Compound	Symmetry	Case	Functional	EA [eV]
C5H6O6U	P21/c, #14	(011) surface, top layer a half layer of O, then H, from the bulk band edges	HSE06	3.99
AuLaSe2	Pbcm, #57	(001) surface, top layer a half layer of AuSe, then LaSe, from the bulk band edges	r2SCAN+rVV10	4.44
EuAl3B4O12	C2, #5	(110) surface, top layer O, then O, B and O, from the bulk band edges	HSE06	5.99
AgRhS2O8	C2/m, #12	(001) surface, top layer a half layer of Ag, then O, from the bulk band edges	r2SCAN	3.96